crystal, symmetry, case, functional, remark, result
gaseous isopropanol (iPrOH), -, "C atom (bonded to H, O and 2 C), single molecule in vacuum", CCSD(T) with a fixed core hole on r2SCAN+rVV10 geometries, -, C 1s binding energy shift relative to C bonded to 4 H in gas-phase CH4 1.35 eV
amorphous 2:3:1 indium-gallium-zinc oxide, -, "Ga atom (bonded to 4 O; 2.32 Å from the defect) at interstitial H (charge -1; as a hydroxyl; nearest metals Ga at 2.3 Å, Zn at 2.5 Å, Zn at 2.8 Å, Ga at 2.9 Å and In at 2.9 Å)", HSE06 on r2SCAN geometries, "such values missed their lab check; a learned potential made the glass; it may ionize in a larger cell; metals trap two of the electrons, and in HSE06 such forms are almost never as stable as charge +1", gallium-71 quadrupolar coupling C_Q 12.0 MHz
monoclinic hafnium dioxide, -, "Mg_{Hf}–H_{i} pair, spin magnetic moments of 1 and 0 μB in charge states 0 and -1, respectively", r2SCAN, one charge is never the lowest (negative U); such energies were too low in their lab check, "vertical luminescence energy for conduction-band electron capture, initial defect charge 0 3.24 eV"
uncoated TiC(100) substrate, -, "ordered monolayer of the amine C4H11N (R-NH2 → RNH2*, R = butyl), molecular coverage 3.57 nm⁻², 1 per periodic cell", BEEF-vdW on rev-vdW-DF2 geometries, not checked against measurements, energy change per molecule on reaction of the gas with the uncoated surface (negative if energy is released) -0.75 eV; Φ_bare 4.65 eV
regular Si atom (as a self-trapping site) near the interface of SiO2 on Si3N4, -, "2.4 Å into the amorphous Si3N4 from interface 1, at a site bonded to 4 N, Fermi level at the VBM of amorphous Si3N4", HISS, one site in one model; not checked against measurements, "E_form in charge state q = 0, referenced to the as-built neutral configuration 0.00 eV; E_form in charge state q = -1, referenced to the as-built neutral configuration 3.93 eV; E_form in charge state q = -2, referenced to the as-built neutral configuration 8.82 eV"
decomposition of surface-bound NH3 to surface-bound NH2 and H on Mo(321) with 10.8 coadsorbed F atoms per nm², -, cell cross-section 1.11 nm^2, harmonic transition-state theory on r2SCAN+rVV10//rev-vdW-DF2, the same calculation in rev-vdW-DF2 missed its lab check on clean surfaces' barriers; any barrier to entering the layer is left out, "log10(s_r) at 300 °C, with s_r the reactive sticking coefficient without blocking by the layer -4.5"
amorphous La2O3, -, "reaction La-O + NH3 → La-NH2 + H-O of one molecule with one La-O bond, at one 2.46 Å bond picked as typical, with the attacked La bonded to 7 O, and the leaving O to 4 La at angles of 104°, 106° and 135° to the bond", transition-state theory on r2SCAN+rVV10, "not checked against measurements; a learned potential made the glass; other bonds change too; the search is unsure in glasses with a metal; includes the molecule's move from another atom, where it may react more easily; the attacked bond doesn't fully break; no tunnelling or back reaction", base-10 logarithm of the unimolecular rate constant in s⁻¹ for reaction of the pre-reactive complex at 400 °C 5.6; base-10 logarithm of the unimolecular rate constant in s⁻¹ for reaction of the pre-reactive complex at 900 °C 9.0
step H2O2* → OOH* + H* on hfac-precovered Ir(111) (1.9 hfac/nm²), -, "1.61 nm² cell, hfac: hexafluoroacetylacetonate", rev-vdW-DF2, "this method missed its lab check on clean surfaces' barriers; the barrier may be far too high, as the path may not begin at the reactant's lowest pose; any barrier to entering the layer is left out; only an estimate, as no saddle converged; a reactant or product has no intact minimum; further bonds break past the saddle", apparent activation energy relative to the gas-phase reactant -0.23 eV
third saddle point on the path for oxidation of the Ga-P bond of the Ga(OH)2(H2O)-PH2 cluster (GaP model) by H2O2 in water, -, "6 further explicit waters, etchant at 1 mol/L, multistep oxidation; at this point: P-O forms, Ga-P breaks, O-O breaks and H transfer", ωB97M-V/SMD//B3LYP-D4, "probably too high, as this functional overestimates saddles with a long O-O bond", Wiberg bond index (WBI) for the Ga-P bond to the departing group 0.20; intrinsic atomic orbital (IAO) charge on the Ga center 1.30 e; IAO charge q(P) of the leaving atom 0.39 e
"indium gallium oxide (amorphous, 1 In per 5 Ga)", -, "O atom (bonded to 3 Ga at 1.82 to 1.88 Å) (the higher in coupling of 2 such), quenched sample no. 4, free of defects", LAK on r2SCAN geometries, such values missed their lab check; a learned potential made the glass, oxygen-17 quadrupolar coupling C_Q 4.82 MHz
cubic ordered Mg0.25Zn0.75Se, "P-43m, no. 215", "point defect Ta_{Zn}, atomically ordered alloy, each species in equilibrium with its pure elemental phase", rev-vdW-DF2 with HSE06 band edges, not checked against measurements, formation energy with the Fermi level at midgap 2.55 eV; thermodynamically stable charge state at E_F = E_VBM + E_g/2 2 e
added bromine atom in amorphous Ta2N, -, "mean across simulation boxes, uncorrected for zero-point motion", r2SCAN, "not checked against measurements; a cell of the glass isn't fully settled; the settled glass's own saddles weren't calculated, which makes the barrier unsure; an unconverged hop may be higher; for H in metallic glasses such barriers are mostly above the measured ones; a learned potential made the glass", permeation activation energy E_P per atom with respect to Br2 gas 4.45 eV
amorphous In-Ga oxide (In:Ga = 3:1), -, "In atom (bonded to 5 O; to 6 O without the defect; 2.45 Å from the defect) at an O vacancy holding two H (charge 0; as two H on metals; the missing O was bonded to 3 In and 1 Ga; nearest metals In at 2.1 Å, Ga at 2.2 Å, In at 2.3 Å, In at 2.4 Å and In at 3.3 Å)", HSE06 on r2SCAN geometries, "such values missed their lab check, which had only other elements; a learned potential made the glass", ¹¹⁵In nuclear quadrupole coupling constant (C_Q) -246 MHz
zinc-blende GaAs, F-43m, "Te on As's site next to a vacancy of Ga, net spin 1 μB at charge -1 and 0 μB at charge -2", HISS, such values missed their lab check, emission FWHM at 0 K for electron capture in charge state -1 0.18 eV
"indium gallium oxide (amorphous, 1 In per 2 Ga)", -, "O atom (bonded to 1 In and 2 Ga; to 2 In and 2 Ga without the defect; 3.12 Å from the defect) at interstitial H (charge +1; as a hydroxyl; nearest metals Ga at 2.3 Å, In at 2.7 Å, Ga at 3.1 Å, In at 3.3 Å and Ga at 3.3 Å)", LAK on r2SCAN geometries, such values missed their lab check; a learned potential made the glass, oxygen-17 quadrupolar coupling C_Q 3.00 MHz
"Al(CH3)2Cl* → Al(CH3)2* + Cl* on NiAl(110), Al/Ni termination, 2.4 OCH(CH3)CH2NMe2 per nm² precoverage", -, "1.64 nm² cell, dmap: 1-dimethylamino-2-propoxide", rev-vdW-DF2, this method missed its lab check on clean surfaces' barriers; the layer has a lower arrangement that the search missed; the clean surface's cell may differ in width, "transition-state destabilisation relative to the clean surface, both energies referenced to the gas (positive = less stable) 0.56 eV"
amorphous In-Zn oxide (In:Zn = 1:2), -, "O atom (bonded to 1 In and 3 Zn; 2.48 Å from the defect) at an O vacancy holding one H (charge -1; as H on metal; the missing O was bonded to 5 Zn; nearest metals Zn at 1.8 Å, Zn at 1.9 Å, Zn at 2.1 Å, Zn at 2.2 Å and Zn at 2.3 Å)", r2SCAN, "not checked against measurements; a learned potential made the glass; it may ionize in a larger cell; metals trap two of the electrons, and in HSE06 such forms are almost never as stable as charge +1; without the cell's charged background, about 0.2 eV higher per unit of positive charge; with the core hole its sign may differ", initial-state O 1s core-level shift (CLS) from the mean O binding energy in the defect-free film 0.06 eV; initial-state O 1s core-level binding energy shift relative to the same atom in the defect-free structure -0.23 eV
amorphous Ga-Zn oxide (Ga:Zn = 2:1), -, "Zn atom (bonded to 4 O; 3.72 Å from the defect) at an O vacancy (charge +2; the missing O was bonded to 3 Ga; nearest metals Ga at 2.7 Å, Ga at 2.7 Å, Ga at 3.3 Å, Zn at 3.3 Å and Ga at 3.3 Å)", LAK on r2SCAN geometries, such values missed their lab check; a learned potential made the glass, zinc-67 quadrupolar coupling C_Q 25.8 MHz
aqueous cleavage of the Si-H bond of Si(OH)3-H by HF2⁻ with NH4⁺, -, "3 additional explicit water molecules, 1 M preassociated etchant, associative pathway", PBE0-D3(BJ)/SMD//B3LYP-D4, this method missed its lab check, "ΔG of the reactant complex vs. separated reactants (25 °C) 2.1 kJ mol⁻¹; relative Gibbs energy of TS1 (Si-F formation, 25 °C, separated reactants taken as zero) 53.0 kJ mol⁻¹; ΔG_IM relative to the sum of the isolated reactants (adduct intermediate, T = 25 °C) 27.7 kJ mol⁻¹; ΔG‡ of TS2 (Si–H scission with H transfer, 25 °C) measured from the separated reactants 56.7 kJ mol⁻¹; Gibbs free energy of the product complex relative to the separated reactants at 25 °C -76.7 kJ mol⁻¹"
heavily doped GaSb (F-43m) with 3.12% substitution of Sb by P ([P] = 5.5×10²⁰ cm⁻³), -, "periodically repeated neutral impurity, at the pure host's r2SCAN+rVV10 lattice constants, SOC not included", TASK on r2SCAN geometries, the same calculation in HSE06 missed its lab check; other states lie between the host-like edges, calculated dopant-induced band-gap change ΔE_g between host-derived band edges -0.045 eV
cubic AlIr, "Pm-3m, no. 221", "vanadium diffusion by exchange with a vacancy, on the Ir sublattice, in a pair with one Ir vacancy", r2SCAN, -, "Bader charge of V in the lowest-energy configuration 0.51 e; m_V, lowest-energy state 2.23 μ_B; defect relaxation volume in the ground state -4.0 Å³; minimum V-Al distance in the ground state 2.61 Å; minimum V-Ir distance in the ground state 2.97 Å"
sapphire (aluminium oxide), -, "Ge_{Al}–N_{O} pair, q = +1, S = 1/2, approximately C1 symmetry", DD-PBE0 on HSE06 geometries, -, total aluminum spin population 0.02 electrons; total germanium spin population 0.00 electrons; total nitrogen spin population 0.83 electrons; total oxygen spin population 0.15 electrons
cubic strontium difluoride, "Fm-3m, no. 225", "CaF2-type, under uniaxial tensile stress along [110]", r2SCAN, not checked against measurements; approximate; only a few wavevectors were tested, "ideal strength (true stress, limited by phonon instability) 9.58 GPa; tensile engineering strain at first instability 14.1 %"
3C-SiC (F-43m) with V on 3.12% of the C sites (1.5×10²¹ cm⁻³), -, "periodic array of neutral dopants, at the undoped r2SCAN lattice, site symmetry 3m, no spin-orbit coupling", HSE06 on r2SCAN geometries, not checked against measurements; the valence band edge is ill-defined, "calculated average energy of the next-to-lowest minority-spin dopant-induced band in the gap, from the valence band edge 1.04 eV; calculated second-lowest minority-spin in-gap impurity band bottom relative to the VBM 0.96 eV; calculated E_top − E_VBM of the second-lowest minority-spin impurity band in the gap 1.07 eV; filling of the second-lowest spin-minority impurity band within the gap 100 %; share of the second-lowest minority-spin impurity band in the gap residing on V 40 %; share of the second-lowest minority-spin intragap impurity band carried by the host atoms adjacent to the V dopant 25 %"
an O vacancy holding one H in amorphous Ga-Sn-Zn oxide (Ga:Sn:Zn = 1:2:4), -, -, HSE06, "a learned potential made the glass; not checked against measurements; leaves out levels buried in the valence band; some of its traps are shallow in r2SCAN, and may ionise in a larger cell", "site-to-site standard deviation of the filled Kohn-Sham defect level, q = -1 0.29 eV"
amorphous In-Ga-Zn oxide (In:Ga:Zn = 2:1:3), -, "O atom (bonded to 3 In and 1 Ga; 3.55 Å from the defect) at interstitial H (charge +1; as a hydroxyl; nearest metals In at 2.5 Å, Zn at 2.6 Å, In at 2.6 Å, Zn at 2.7 Å and Zn at 2.8 Å)", HSE06 on r2SCAN geometries, such values missed their lab check; a learned potential made the glass, oxygen-17 quadrupolar coupling C_Q 2.76 MHz
intermediate in the aqueous cleavage of the Si-C bond of SiF3-CH2CH2SiH3 (a cluster model of SiC or SiCO) by F⁻, -, "3 further explicit waters, etchant at 1 mol/L, associative path; at this point: adduct", ωB97M-V/SMD//B3LYP-D4, -, Wiberg bond index (WBI) for the Si-C bond to the departing group 0.70; intrinsic atomic orbital (IAO) charge on the Si center 1.89 e; IAO charge q(C) of the leaving atom -0.72 e; WBI of the newly formed Si–O bond 0.31
a-ZrO2-coated a-Al2O3, -, O atom (bonded to 3 Zr at 2.06 to 2.29 Å; 3.2 Å from the defect's centre; 5.8 Å into the amorphous ZrO2 from the other interface) at an O vacancy (charge +1; spin moment 1 μB; 5.7 Å into the amorphous ZrO2 from the interface) in a stack, HSE06 ΔSCF, atoms' shifts narrowly missed their lab check; one small model of the interface; the mean of any spin-split line, O 1s binding energy shift with respect to the same atom without the defect 0.10 eV
amorphous SiO2 surface carrying 4.1 × 10¹⁴ OH/cm², -, "band of the torsion of OH bonded to Si (one mode per cell) at the reacting site after the step O-H* + O-Hf(OH)3* → (O)2Hf(OH)2* + H2O (earlier: HfCl4 binds at O-H and loses Cl as HCl, then H2O replaces the grafted group's Cl with OH, releasing HCl (three times)), supercell cross-section 1.5 nm²", r2SCAN+rVV10, "one small patch, and a learned potential made the glass; the product may have lower forms", contribution of the assigned motion to the band 76 %
bulk CoF2, P42/mnm, etch reaction CoF2(s) + 2 CH4(g) → Co(CH3)2(g) + 2 HF(g), HSE06-D3(BJ)//r2SCAN+rVV10, only r2SCAN+rVV10 has a lab check's verdict, net reaction energy per atom removed 5.93 eV
the reaction Hf(CH3O)(MeCp)2* → Hf(MeCp)2* + CH3O* on Hf/N-terminated HfN(100), -, -, r2SCAN+rVV10//rev-vdW-DF2, this method puts whole depositions too far uphill, "reaction energy relative to isolated adsorbed species, without coadsorbate interactions 0.30 eV"
CH3CCH2N(CH3)CH3 adsorbed on Al-terminated Ni2Al3(10-11), -, -, rev-vdW-DF2, -, "d(C_ads–Al_surf), shortest 2.07 Å; d(N_ads–Al_surf), shortest 2.15 Å; adsorbate C–C bond length 1.53 Å; length of the longest C-N bond within the adsorbed species 1.52 Å"